| formula | symmetry | system | theory | remark | result |
|---|---|---|---|---|---|
| Ir thermal ALD (Ir(EtCp)(COD)/purge/O2/purge/CH3OH/purge) on Ir(111) | - | doses: 10 Pa for 2 s then 100 Pa for 10 s then 100 Pa for 10 s, with 5 s purges, cod: 1,5-cyclooctadiene | a mean-field microkinetic model on rev-vdW-DF2 (worse than guessing on published processes) | this model missed its lab check; the model has no sink for the precursor's carbon, so any that stays limits growth; no growth of Ir, with solid C favoured; that may be false, as this functional puts deposition too far uphill | net Ir growth per cycle (200 °C) 0.00 atoms/nm² |
| methyl-functionalized amorphous SiO2 (model of SiOCH) with 2.8 Si-CH3/nm² and 1.4 OH/nm² | - | reaction O-H* + CoCp2 → O-Co(C5H5)* + CpH (CoCp2 = bis(cyclopentadienyl)cobalt) at a full inhibitor layer of acetic acid (bound by AcOH + OH* → C2H3O2* + H2O; 0.7 per nm²), 1.45 nm² supercell | optB88-vdW//r2SCAN+rVV10 | not checked against measurements; from a constrained structure, not a true saddle; one patch of a glass that a learned potential made; the slab may have a lower form; the true top may be higher | transition-state energy (relative to the separated reactants) 0.83 eV; activation barrier (from the adsorbed state) 1.58 eV; shift of the transition-state energy by the inhibitor (inhibited less uninhibited surface, each at its best site) 0.54 eV |
| In-Ga-Zn oxide (amorphous, 3:1:2 metal atomic ratio) | - | O atom (bonded to 1 In, 1 Ga and 2 Zn; 3.04 Å from the defect) at an O vacancy (charge +2; the missing O was bonded to 2 In and 1 Ga; nearest metals In at 2.3 Å, In at 2.4 Å, Ga at 2.6 Å, Zn at 3.4 Å and Ga at 3.5 Å) | r2SCAN | not checked against measurements; a learned potential made the glass; without the cell's charged background, about 0.2 eV higher per unit of positive charge; with the core hole its sign may differ | initial-state O 1s binding-energy shift (relative to its element's mean in the defect-free film) 1.44 eV; initial-state O 1s binding-energy shift (relative to the same atom without the defect) 0.49 eV |
| ligand exchange reaction [Ga(H2O)6]³⁺ + NO2⁻ → [Ga(NO2)(H2O)5]²⁺ + H2O in water | - | ligand, in any protonation state: nitrite | ωB97M-V/SMD//B3LYP-D4 with 12 explicit outer waters | this method missed its lab check; the method's mean absolute error on like measurements is 1.8 log units | log10 of the binding constant at 25 °C 2.6; standard Gibbs energy of reaction at 25 °C -14.9 kJ/mol |
| electron-induced ion-pair dissociation of gaseous SnF2(NH2) into NH2⁺ and SnF2⁻ | - | - | ωB97M-V//ωB97X-D3(BJ) | not checked against measurements | thermochemical threshold energy at 0 K 11.07 eV |
| slab model of the orthorhombic Pca21 Hf0.5Zr0.5O2 (001) surface (free-standing, 6 cation layers) | - | 3 H2O adsorbed per side and 1 H⁺ moved to the negative side from the positive side for every 26 Å², alternately stacked Hf and Zr planes, polar direction parallel to c | one-shot HSE06 on r2SCAN+rVV10 orbitals and geometries | not checked against measurements; rough, as the bare film leaves this phase | energy change from the bare film (per cell, taking up H2O, negative if favorable) -5.916 eV |
| reaction Rh(acac)2* + O* → Rh(acac)* + CH3C(O)2CHC(CH3)O* on Rh(111) | - | acac: acetylacetonate | RPBE//rev-vdW-DF2 | this method puts whole depositions too far uphill | reaction energy (each species adsorbed separately) 0.95 eV |
| gallium zinc oxide (amorphous, 5 Ga per 1 Zn) | - | O atom (bonded to 3 Ga; 3.52 Å from the defect) at interstitial H (charge -1; as a hydroxyl; nearest metals Ga at 2.3 Å, Zn at 2.8 Å, Ga at 3.0 Å, Ga at 3.1 Å and Ga at 3.1 Å) | LAK on r2SCAN geometries | such values missed their lab check; a learned potential made the glass; metals trap two of the electrons, and in HSE06 such forms are almost never as stable as charge +1 | quadrupole coupling C_Q of ¹⁷O 5.64 MHz |
| NiAl film growth from Ni(CO)4–AlH3(N(CH3)3) thermal ALD cycles on NiAl(110) terminated by both aluminum and nickel | - | doses: 10 Pa for 2 s then 100 Pa for 10 s, with 5 s purges | a mean-field microkinetic model on optB88-vdW//rev-vdW-DF2 (worse than guessing on published processes) | this model missed its lab check; growth from the precursor alone may be false; the model has no sink for the precursor's carbon, so any that stays limits growth; unlimited, CVD-like growth from an endless supply of gas, off the film's composition, with solid Al2O3 favoured; the co-reactant alone keeps depositing its own metal | net Al growth per cycle (100 °C) 1e+06 atoms/nm²; net Ni growth per cycle (100 °C) 5.0 atoms/nm² |
| InP | F-43m | Tl substituting for In at an intrinsic stacking fault (ISF) on (111), charge state 0 | r2SCAN (VASP) | - | Bader charge of Tl (on the site nearest the fault plane) 0.6 e; shortest Tl-P distance (on the site nearest the fault plane) 2.608 Å; displacement of Tl off its site (on the site nearest the fault plane) 0.01 Å; Bader charge of Tl (far from the fault) 0.5 e; shortest Tl-P distance (far from the fault) 2.606 Å; displacement of Tl off its site (far from the fault) 0.00 Å |
| pristine molybdenum (110) substrate | - | Si atom (in SiH2; bonded to 2 H, and to 4 Mo of the surface) of the adsorbed product of the step SiH3* → SiH2* + H* (earlier: SiH4 dissociates at its bond to H), at a coverage of 0.89/nm² | RPBE ΔSCF on r2SCAN+rVV10 geometries | its lab check passed, but had no case like this; the product may have lower forms | core-level Si 2p3/2 binding energy (from the Fermi level, calibrated to one measured line) 99.20 eV |
| gas-phase dipolar dissociation e⁻ + WF → W⁺ + F⁻ + e⁻ | - | - | r2SCAN-D4//ωB97X-D3(BJ) | not checked against measurements; includes a large, rough spin-orbit shift | thermochemical threshold energy at 0 K 10.06 eV |
| Si | - | divacancy (VSi–VSi), charge -1, spin 1/2, about Cs symmetry, nucleus: Si with 3 Si at 2.36 to 2.40 Å, 3.58 Å from the atom with the most spin, mean of 2 alike | HSE06 | the ground state is unsure; may not be the lowest state of this charge; may be spin-contaminated; not the lowest state that a search found; the isotropic part lacks core polarization | principal ²⁹Si hyperfine value (smallest in size) -368 MHz; principal ²⁹Si hyperfine value (middle in size) -370 MHz; principal ²⁹Si hyperfine value (largest in size) -430 MHz |
| Hf0.5Zr0.5O2 in the polar orthorhombic phase (space group Pca2_1, No. 29) with uncompensated V_O on 1.56% of O sites | - | mechanically free, single Hf16Zr16O63 SQS, monodomain, long axis as 1, polarization as 3, sign of P taken from the fluorite reference | HSE06 | not checked against measurements | piezoelectric constant d33 -2.2 pm/V; piezoelectric constant d31 -3.5 pm/V; piezoelectric constant d32 -1.9 pm/V; piezoelectric constant d15 -3.3 pm/V; piezoelectric constant d24 6.2 pm/V; piezoelectric constant d33,f of a clamped film (along c) -3.80 pm/V |
| RuAl | Pm-3m | Fe on the Ru site (FeRu), chemical-potential range limited by precipitation of the pure elements or by vacancies forming spontaneously, without other compounds as competing phases | RPBE on r2SCAN geometries | not checked against measurements | solution energy (Ru-rich, Fe from bulk Fe) 0.50 eV; solution energy (Al-rich, Fe from bulk Fe) -0.77 eV |
| Si adsorbed on Al/Co-terminated CoAl(110) | - | silicon coverage of 1.5 nm⁻², most stable position | BEEF-vdW on rescaled rev-vdW-DF2 geometries | the same calculation in rev-vdW-DF2 missed its lab check on pure metals; metastable, as a structure with a displaced host atom lies lower | adsorption energy (Si taken from solid Si, negative if exothermic) -0.36 eV |
| an isolated pair of neutral Zn and Bi atoms | - | lowest electronic state found, relative to the separate atoms | scalar-relativistic Hartree-Fock | not checked against measurements | interaction energy (0.35 Å apart) 8678.1 eV; interaction energy (0.4 Å apart) 5981.9 eV; interaction energy (0.45 Å apart) 4240.7 eV; interaction energy (0.5 Å apart) 3038.5 eV; interaction energy (0.6 Å apart) 1606.0 eV; interaction energy (0.7 Å apart) 911.3 eV |
| Ni(EtCp) adsorbed on Ni-terminated δ-Ni2Si(100) (axes b < a < c) | - | - | rev-vdW-DF2 | - | net Bader charge on the adsorbate -0.22 e; work function change on adsorption (one adsorbate per 1.05 nm²) -1.05 eV; highest harmonic wavenumber of the adsorbate 3111 cm-1 |
| SOCl2 adsorbed on Ru(0001) bearing a monolayer H overlayer in fcc hollows | - | molecularly adsorbed at 0.99 per nm² | r2SCAN+rVV10 | - | net Bader charge on the adsorbate -0.04 e; work function change on adsorption 0.40 eV |
| gallium zinc oxide (amorphous, 1 Ga per 5 Zn) | - | O atom (bonded to 2 Ga and 1 Zn; to 1 Ga and 3 Zn without the defect; 1.91 Å from the defect) at an O vacancy holding two H (charge +2; as one H on metal and a hydroxyl; the missing O was bonded to 2 Ga and 1 Zn; nearest metals Ga at 1.4 Å, Zn at 1.9 Å, Ga at 2.3 Å, Zn at 3.6 Å and Zn at 3.6 Å) | HSE06 on r2SCAN geometries | such values missed their lab check; a learned potential made the glass; includes a lasting rearrangement of the glass | quadrupole coupling C_Q of ¹⁷O 4.69 MHz |
| isolated neutral Zr–Pb diatomic system | - | lowest state identified, spin-unrestricted SCF | scalar-relativistic r2SCAN | - | expectation value of S² (0.8 Å apart) 2.00; expectation value of S² (0.9 Å apart) 2.00; expectation value of S² (1 Å apart) 2.00; expectation value of S² (1.1 Å apart) 2.01; expectation value of S² (1.2 Å apart) 2.01; expectation value of S² (1.3 Å apart) 2.01 |
| gaseous POBr2 | - | name: dibromooxophosphorus | B2GP-PLYP-D3(BJ)//ωB97X-D3(BJ) | not checked against measurements | vertical ionization energy 9.59 eV; adiabatic ionization energy 8.60 eV; vertical electron affinity 2.81 eV; adiabatic electron affinity 3.74 eV; anion vertical detachment energy 4.32 eV |
| Si on Sn's site in free-standing monolayer 1T-SnS2 | - | - | rev-vdW-DF2 | a further charge may be stable | most stable charge with Fermi level in mid gap 0.00 e |
| bare C54-TiSi2(001) | - | Cl atom (bonded to Ti of the surface) of reacted TiCl4 (split into Cl3Ti (on Si and Ti) and Cl (on Ti)), coverage 0.64 per nm² | PBEsol ΔSCF on r2SCAN+rVV10 geometries | not checked against measurements; the thin slab distorts; the surface is metastable, as it has a lower form; other products may be lower | core-level Cl 2p3/2 binding-energy shift (relative to Cl bonded to Ti in gaseous TiCl4, after adding the adsorbate-free surface's work function) -4.06 eV |